DFT results

[DFT (r2SCAN)] NiBiP in Pca21, (100) surface, 9.0 Å film: DOS within ~0.2 eV of EF = 0.425 states/eV per atom
[DFT (PBE)] Co, thin film exposing the (0001) face, about 8 Å thick, with palladium in place of the outermost cobalt: DOS within ~0.2 eV of EF = 1.001 states/eV per atom, spin polarisation near the Fermi level = -58.76 %, largest local spin magnetic moment μ_spin = 1.759 μB
[DFT (PBEsol)] Li5In4, (0001) film, about 9 Å thick ({111} on the underlying cubic axes), with Na for the outermost Li (remark: doubtful): DOS within ~0.2 eV of EF = 0.363 states/eV per atom
[DFT (PBEsol)] rhombohedral ScTaC2 (11-20) surface in #166, slab thickness = 4.8 Å: DOS within ~0.2 eV of EF = 0.481 states/eV per atom
[DFT (LDA)] VRuO4 in P21/c, (010) surface, 7.1 Å film: DOS within ~0.2 eV of EF = 0.710 states/eV per atom
[optB86b-vdW] orthorhombic TiWGe2Si2 (110) surface in #22, slab thickness = 8.2 Å: DOS within ~0.2 eV of EF = 0.599 states/eV per atom
[revPBE] Cu3Au-type TiZn3: DOS within ~0.2 eV of EF = 0.813 states/eV per atom, mean magnitude of the group velocity on the Fermi surface = 3.552 10⁵ m/s
[optB88-vdW] CoSi2, thin film exposing the (110) face, about 9 Å thick, with vanadium in place of the outermost silicon: DOS within ~0.2 eV of EF = 0.762 states/eV per atom
[DFT (r2SCAN)] orthorhombic ordered W0.75Mo0.25Si2 (010) surface in #65, slab thickness = 7.8 Å: DOS within ~0.2 eV of EF = 0.505 states/eV per atom
[DFT (PBEsol)] B1 ZrN: DOS within ~0.2 eV of EF = 0.332 states/eV per atom, mean magnitude of the group velocity on the Fermi surface = 10.24 10⁵ m/s
[DFT (PBEsol)] Ti3Nb in I4/mmm: DOS within ~0.2 eV of EF = 1.693 states/eV per atom
[DFT (PBE)] MgZrSb2 in R-3m: DOS within ~0.2 eV of EF = 0.346 states/eV per atom, mean magnitude of the group velocity on the Fermi surface = 5.430 10⁵ m/s
[DFT (LDA)] monoclinic AlTaTe4 in #10, nanosheet, 2 monolayers (remark: doubtful: the k-mesh, or the interpolation on it, may be too coarse): DOS within ~0.2 eV of EF = 0.279 states/eV per atom
[WC] CsCl-type CoSi (110) surface in #221, slab thickness = 11.7 Å: DOS within ~0.2 eV of EF = 0.611 states/eV per atom, spin polarisation near the Fermi level = -14.77 %, largest local spin magnetic moment μ_spin = 0.584 μB
[DFT (PBE)] SiO2, thin film exposing the (100) face, about 8 Å thick, with selenium in place of the outermost oxygen: DOS within ~0.2 eV of EF = 0.085 states/eV per atom
[LDA (VWN)] orthorhombic MnFeNi2 (110) surface in #47, slab thickness = 8.3 Å: DOS within ~0.2 eV of EF = 0.882 states/eV per atom, spin polarisation near the Fermi level = -48.50 %, largest local spin magnetic moment μ_spin = 3.564 μB
[DFT (PBEsol)] L12 LaTl3 (111) surface, slab thickness = 5.5 Å: DOS within ~0.2 eV of EF = 0.667 states/eV per atom
[optB88-vdW] trigonal IrAsI in #156, nanosheet, 1-layer slab: DOS within ~0.2 eV of EF = 0.898 states/eV per atom
[DFT (PBEsol)] LaIrGe3 in I4mm: DOS within ~0.2 eV of EF = 0.294 states/eV per atom
[DFT (LDA)] rhombohedral Sb (10-11) surface in #166, slab thickness = 7.2 Å: DOS within ~0.2 eV of EF = 0.122 states/eV per atom
[PBE+D3(BJ)] orthorhombic AlCu (001) surface in #59, slab thickness = 5.2 Å: DOS within ~0.2 eV of EF = 0.334 states/eV per atom
[DFT (LDA)] monoclinic HfTi2 in #12: DOS within ~0.2 eV of EF = 1.104 states/eV per atom
[DFT (PBE)] WMo2Si6 in Immm, (010) surface, 7.8 Å film: DOS within ~0.2 eV of EF = 0.505 states/eV per atom
[DFT (PBE)] monoclinic CuInTe2 in #12: DOS within ~0.2 eV of EF = 0.667 states/eV per atom, mean magnitude of the group velocity on the Fermi surface = 5.664 10⁵ m/s
[PBE+D3(BJ)] rhombohedral MnBiInTe4 in #160, nanosheet, 1-layer slab: DOS within ~0.2 eV of EF = 0.279 states/eV per atom, spin polarisation near the Fermi level = 28.38 %, largest local spin magnetic moment μ_spin = 4.117 μB
[DFT (r2SCAN)] orthorhombic TiIrSi2 (010) surface in #26, slab thickness = 9.3 Å: DOS within ~0.2 eV of EF = 0.620 states/eV per atom
[DFT (r2SCAN)] hexagonal Zr3Al in #194: DOS within ~0.2 eV of EF = 0.782 states/eV per atom
[DFT (PBEsol)] orthorhombic NiCu5 (010) surface in #65, slab thickness = 10.6 Å: DOS within ~0.2 eV of EF = 0.416 states/eV per atom
[r²SCAN+rVV10] tetragonal ScGaAl2P4 (110) surface in #123, slab thickness = 12.9 Å: DOS within ~0.2 eV of EF = 0.293 states/eV per atom
[AM05] NiSi2 in Fm-3m, (111) surface, 15.7 Å film: DOS within ~0.2 eV of EF = 0.333 states/eV per atom
[DFT (PBEsol)] tetragonal Bi2O2Te in #139: DOS within ~0.2 eV of EF = 0.044 states/eV per atom
[DFT (PBEsol)] PtPb4 in Ccce, (001) surface, 13.4 Å film: DOS within ~0.2 eV of EF = 0.503 states/eV per atom